DFT results

- NbWB (space group Cmcm), (001) facet, 7.9 Å thick layer: DFT-PBEsol work function Φ 3.96 eV
- Co5Pt4, (110) film, about 11 Å thick ({100} on the underlying cubic axes), with Fe for the outermost Co: DFT-HSE06 work function Φ 4.67 eV
- zeta-V4C3, (10-11) facet, 7.5 Å thick layer: DFT-HSE06 work function Φ 4.79 eV
- Ba2SrAu6 (space group P6/mmm), (10-10) facet, 21.4 Å thick layer: DFT-HSE06 work function Φ 3.15 eV
- MgHfNiZn (space group F-43m), (110) facet, 8.9 Å thick layer: vdW-DF-cx work function Φ 3.60 eV
- WFe2Al (space group P4/mmm), (110) facet, 4.0 Å thick layer: HSEsol (remark: doubtful) work function Φ 4.60 eV
- Sn2Te2Se (space group R-3m), isolated sheet, 2-layer stack: DFT (LDA) work function Φ 4.96 eV
- Zr4GeC2S (space group P-6m2), (11-20) facet, 5.0 Å thick layer: WC work function Φ 2.92 eV
- YB2C2 (space group I4/mcm), (101) facet, 6.4 Å thick layer: DFT-HSE06 work function Φ 2.88 eV
- Hf2PdH2 (space group I4/mmm), (101) surface, 9.2 Å film: DFT-PBEsol work function Φ 3.73 eV
- Sc3PdNi2 (space group P4/mmm), (110) surface, 6.7 Å film: r2SCAN+rVV10 work function Φ 3.71 eV
- AuCuF6 (space group P21/c), (110) facet, 8.6 Å thick layer: OFR2 work function Φ 7.59 eV
- Ca2RuRhO6 (space group C2/m), (110) facet, 5.9 Å thick layer: DFT-PBEsol work function Φ 4.73 eV
- AuInSb (space group P3m1), (11-20) facet, 12.2 Å thick layer: DFT-r2SCAN work function Φ 4.51 eV
- Ta3W (space group R-3m), (0001) facet, 3.8 Å thick layer: r2SCAN+SOC work function Φ 3.81 eV
- LaAgInGa (space group F-43m), (110) facet, 12.6 Å thick layer: DFT-r2SCAN work function Φ 3.83 eV